crystal; symmetry; system; method; remark; result
tetragonal Co4Fe; I4/m, tetragonal; -; TASK; -; theoretical E_gap 0.00 eV
Cd6SSe4Te; C2; (100) surface, 19.4 Å film; LDA; -; valence band maximum below the vacuum level 5.68 eV
tetragonal AuLaN; P4/nmm, tetragonal; -; AM05; -; D(E) averaged from about 0.4 eV below to about 0.4 eV above EF 0.335 states/eV per atom
trigonal Ni6Sc2Si; P-3m1, trigonal; -; LDA; -; D(E) averaged from about 0.2 eV below to about 0.2 eV above EF 0.555 states/eV per atom
tetragonal In2SbBi; P-4m2, tetragonal; thallium dopant on an indium site, 1 in 16; PET-MAD-S 1.6 (machine-learned potential); -; ΔE_sub 0.60 eV
cubic PbY3C; Pm-3m, cubic; antimony dopant on a lead site, 1 in 8; r2SCAN+SOC; -; D(E) averaged from about 0.4 eV below to about 0.4 eV above EF 0.436 states/eV per atom
tetragonal WTaGeSi3; P4mm, tetragonal; -; rMS-RPBEl; -; D(E) averaged from about 0.4 eV below to about 0.4 eV above EF 0.234 states/eV per atom
tetragonal AuCo2Zr2; P4/mbm, tetragonal; -; r2SCAN; -; D(E) averaged from about 0.2 eV below to about 0.2 eV above EF 0.916 states/eV per atom
orthorhombic SnIn7Rh2Ca2; Pmm2, orthorhombic; middle pair; PBEsol; doubtful: the cell, or its vacuum, may be too small for this result; pair binding energy (negative = bound) 0.126 eV
(110)-oriented half-Heusler NiTiGe surface; F-43m, cubic; 7.9 Å film; PBEsol; doubtful: the gap is so narrow that the bands may be crossed or inverted; theoretical E_gap 0.06 eV
(010)-oriented monoclinic GaCdAgTe3 surface; Cm, monoclinic; 6.7 Å film; PBEsol; -; EA 4.08 eV
PdAuIn; R-3m; (11-20) surface, 4.4 Å film; r2SCAN+SOC; -; work function φ 4.48 eV
(100)-oriented tetragonal TaZrC2 surface; P4/nmm, tetragonal; 6.4 Å film; PBEsol; doubtful; D(E) averaged from about 0.2 eV below to about 0.2 eV above EF 0.495 states/eV per atom
tetragonal Al5Co4Fe; P4/mmm, tetragonal; -; TM; -; theoretical E_gap 0.00 eV
orthorhombic GaPd4La2As3; C222, orthorhombic; indium dopant on a palladium site (site 3 of 3), 1 in 12; MS-PBEl; doubtful: it includes the strain energy of another functional's geometry; ΔE_sub 1.72 eV
triclinic Ni5Rh6; P-1, triclinic; -; r2SCAN; doubtful; E_form 0.03 eV per atom
tetragonal InAgY4; P4/mmm, tetragonal; platinum dopant on a silver site, 1 in 4; PET-OMat-S (machine-learned potential); -; ΔE_sub -1.68 eV
rhombohedral ZnAu4; R-3m, rhombohedral; -; TM; doubtful: it includes the strain energy of another functional's geometry; E_form -0.05 eV per atom
(100)-oriented tetragonal TiNaK2OF5 surface; I4mm, tetragonal; 8.8 Å film; PBEsol; -; valence band maximum below the vacuum level 6.89 eV
hexagonal InPdSr; P-62m, hexagonal; -; HISS; doubtful; D(E) averaged from about 0.2 eV below to about 0.2 eV above EF 0.424 states/eV per atom
HfPdAs; P-62m; (10-10) surface, 17.2 Å film; HSE06; -; work function φ 3.91 eV
La3Au2As4; C2/m; (110) surface, 7.9 Å film; LDA; -; work function φ 4.05 eV
tetragonal Pt2VTa5; P-4m2, tetragonal; nickel dopant on a platinum site, 1 in 8; r2SCAN; -; "D(E) averaged from about 0.4 eV below to about 0.4 eV above EF 0.840 states/eV per atom; degree of spin polarisation around EF 13.38 %; net magnetic moment of the simulation cell (spin only) 4.662 μ_B; largest single-site spin moment (m_max) 1.179 μ_B"
rhombohedral Al2PtSr; R-3m, rhombohedral; -; r2SCAN; -; E_form -0.80 eV per atom